DFT results

## MoW₂Te₃SSe₂, 2D slab
Stillinger-Weber (force field) results
mixing enthalpy ΔH_mix with respect to W₂MoS₄Se₂ and W₂MoTe₄Se₂ in the same 2D structure: 59.23 meV per atom

## MoW₂TeS₃Se₂, 2D slab
PET-MAD-S 1.6+D3(BJ) (machine-learned potential) results
mixing enthalpy ΔH_mix with respect to W₂MoS₄Se₂ and W₂MoTe₄Se₂ in the same 2D structure: -1.754 meV per atom

## MoW₂Te₂S₂Se₂, 2D slab
revTPSS results
mixing enthalpy ΔH_mix with respect to W₂MoS₄Se₂ and W₂MoTe₄Se₂ in the same 2D structure: 4.656 meV per atom